First-principles data

| formula | space group | system | method | result |
|---|---|---|---|---|
| alpha-cristobalite silica(001) surface | P4$_{1}$2$_{1}$2 | 5.3 Å thick layer | DFT-PBE | average nearest-neighbor distance ⟨d$_{NN}$⟩ 1.587 Å; film thickness measured between the outermost atomic centers 4.473 Å; minimum interatomic distance 1.534 Å |
| Ag$_{2}$CoSn(110) surface | F$\bar{4}$3m | 4.5 Å thick layer | DFT-PBEsol | average nearest-neighbor distance ⟨d$_{NN}$⟩ 2.620 Å; film thickness measured between the outermost atomic centers 2.596 Å; minimum interatomic distance 2.549 Å |
| MgZnO2 | P4/mmm | (110) surface, 8.5 Å film | DFT-r2SCAN | average nearest-neighbor distance ⟨d$_{NN}$⟩ 2.106 Å; film thickness measured between the outermost atomic centers 6.463 Å; minimum interatomic distance 2.090 Å |
| Sn4Se3S5 | Cm | sheet, 2 layers | PBE+D3(BJ) | average nearest-neighbor distance ⟨d$_{NN}$⟩ 2.619 Å; vertical height h between the lowest and highest atoms 9.179 Å; average interlayer distance d 5.920 Å |